Calculated properties

rVV10 run on GeSb2S4 (R3m) (remark: doubtful: the gap is so narrow that the bands may be inverted) finished: hole effective mass (harmonic mean over directions) = 0.377 m₀